Simulation summary

Compound, Symmetry, System, Theory, Result
ScRuCo2C, P4/mmm, "+2% equibiaxial strain in (001), other strain components zero", optB88-vdW, calculated electronic band gap 0.00 eV
RbCdAsBr3Cl3, P1, keeping the RbCdSbBr3Cl3 lattice, r2SCAN, calculated direct band gap 3.494 eV